r²SCAN gives Ca3Pt2Au (Cmmm) an optical dielectric constant (real part, 633 nm) of -16 and an ε$_2$ at 633 nm of 16.

r²SCAN+U shifted to the HSE06 gap predicts that Mn1 O4 S1 (Pmn2$_1$) has a refractive index along the a axis at 589 nm of 1.69, a refractive index along the b axis at 589 nm of 1.71 and a refractive index along the c axis at 589 nm of 1.71.

r²SCAN gives intermetallic V$_2$CrNi (P4/mmm) an atomic volume of 12.5 Å³/atom.

r²SCAN predicts that Cs2 O6 P2 Ra1 (R-3m) has an ab-plane effective electron mass of 0.60 m_e and an effective mass of electrons along the crystallographic c axis of 0.61 m_e.

r²SCAN predicts that intermetallic Y$_4$CuIn (C2/c) has a worst-axis resistivity scaling figure of merit ρ$_0$ × λ of 44.4 ×10⁻¹⁶ Ω m² and a degree of spin polarization of the current of 8 %.

r²SCAN predicts that intermetallic Ni$_4$PdPt$_4$ (I4/mmm) has an atomic volume of 13.4 Å³/atom.

r²SCAN predicts that intermetallic MgPtZn (Imma) has a 450 nm reflectance of 52 %, a 550 nm reflectance of 61 %, a 633 nm reflectance of 66 % and a 650 nm reflectance of 66 %.

r²SCAN predicts that intermetallic W$_2$Zn$_9$Ga$_3$ (P-3m1) has an atomic volume of 15.8 Å³/atom.